First-principles data

[RPBE] ordered Hf₀.₅Zr₀.₅N [P6̄m2, #187]: DOS within ~0.2 eV of EF = 0.272 states/eV per atom
[DFT (LDA)] TaSiAs [P4/nmm, #129], (100) face, 3.5 Å thin film (remark: doubtful: it includes the strain energy of another functional's geometry): surface energy σ = 1.85 J/m2
[DFT (r2SCAN)] CoFeB₂ [P2₁/m, #11]: DOS within ~0.2 eV of EF = 0.471 states/eV per atom, spin polarization near the Fermi level = -54.03 %, maximum site-projected spin moment = 1.632 μ_B
[rev-vdW-DF2] SnPS₃ [R3̄, #148], two-dimensional crystal, layer count 1: E_vac − E_VBM = 5.97 eV
[DFT-PBE] TaCrN2 [P-6m2]: magnetic moment per atom = 0.18 Bohr magnetons per atom
[DFT (LDA)] Ti₂LaKO₆ [P4/mmm, #123], neutral vacancy on the La sublattice (VLa), 40-atom supercell: average outward breathing displacement of the defect's nearest neighbours = 0.106 Å, maximum displacement of a host atom from its unrelaxed position = 0.129 Å
[PET-MAD-S 1.6 (machine-learned potential)] Ge₂Sb₂Se₂Te₃ [Cm, #8]: volume per atom = 30.6 Å3/atom
[DFT-PBE] Tl₂Cs₂Cl₃F₃ [R3m, #160]: computed band gap = 2.23 eV
[DFT (LDA)] CdSnSe₂ [P4/mmm, #123]: DOS within ~0.4 eV of EF = 0.199 states/eV per atom
[LAK] Pb2SSe [R-3m], (11-20) surface, 4.3 Å film: electron affinity (EA) = 3.00 eV
[HSE06@PBE] GaYO₃ [C2/m, #12], (001) face, 12.0 Å thin film: computed min. direct gap = 3.459 eV
[DFT-PBE] SnNiCuAg [Pmn2₁, #31], (100) face, 4.5 Å thin film: surface energy σ = 0.82 J/m2